DFT results

Calculations on Mg2Ge2Se3Te3 (space group Cm) (+2% biaxial strain in the (001) plane, other dimensions held) with r2SCAN+rVV10 yield a density of states N(E) averaged over approximately E_F ± 0.2 eV of 0.083 states/eV per atom, a total energy per atom referenced to zero strain of 5.547 meV per atom and a direction-averaged in-plane stress σ_ip (positive for tension) of 1.654 GPa. With hybrid DFT (HSE06), we obtain for PtPd3P (space group C2/m) (+2% biaxial strain in the (001) plane) a density of states N(E) averaged over approximately E_F ± 0.2 eV of 0.287 states/eV per atom. Calculations on intermetallic MoRh3Al2 (space group P4/mmm) (+0.75% uniaxial strain along [001]) with DFT (LDA) (remark: doubtful: the average over energy may be far from the value at the Fermi level itself, and can even change the other way) yield a density of states N(E) averaged over approximately E_F ± 0.2 eV of 0.415 states/eV per atom. Calculations on the titanium zirconium molybdenum carbide Ti2ZrMoC4 (space group C2/m) with DFT (PBEsol) yield a density of states N(E) averaged over approximately E_F ± 0.2 eV of 0.337 states/eV per atom, a Hill-averaged shear modulus G_H of 194.5 GPa, a Hill-averaged Young's modulus of 473.6 GPa, a Voigt-Reuss-Hill Poisson ratio ν_VRH of 0.218, a polycrystalline longitudinal sound velocity of 9.115 km/s and an aggregate shear-wave velocity V_S of 5.475 km/s.